Q: What does vdW-DF3-opt1 give for monoclinic Ca₂NiN₂ [C2/m, no. 12]?
A: The calculated bandgap is 0.00 eV.

Q: What does PBEsol give for tetragonal FePt₃Pd₁₂ [P4/mmm, no. 123] (at 5 GPa)?
A: The relative change in volume ΔV/V_0 is -2.134 %.

Q: What does r2SCAN+D3(BJ) give for rhombohedral Sb₄S₃ [R3̄m, no. 166]?
A: The density of electronic states g(E) within roughly 0.4 eV on either side of the Fermi level is 0.095 states/eV per atom.

Task: estimate the r2SCAN+rVV10 result for rhombohedral TaSe₂ [R3̄m, no. 166] (+1.6% biaxial strain in the (0001) plane).
Answer: density of electronic states g(E) within roughly 0.2 eV on either side of the Fermi level 0.587 states/eV per atom and average Fermi velocity 4.692 10⁵ m/s